DFT results

Sb3B5N8 in Pmm2 by rev-vdW-DF2 => heat of formation 0.02 eV atom⁻¹
NaNiAs3O9 in P-6c2 by PBE+U => heat of formation -1.66 eV atom⁻¹
Li4SrP2 in R-3m by PBE => heat of formation -0.86 eV atom⁻¹
NaLiGe2 in C2 by PBE => heat of formation -0.07 eV atom⁻¹
Ti5SiN8 in F-43m by SevenNet-0+D3(BJ) (machine-learned potential) => heat of formation -1.45 eV atom⁻¹
WCrO6 in Cmm2 by LAK (remark: doubtful: it includes the strain energy of another functional's geometry) => heat of formation -1.87 eV atom⁻¹
Mo3ReS7Te in Cm by LDA (remark: doubtful: it includes the strain energy of another functional's geometry) => heat of formation -0.86 eV atom⁻¹
PtTiSi2 in Pmn21 by PBE => heat of formation -0.61 eV atom⁻¹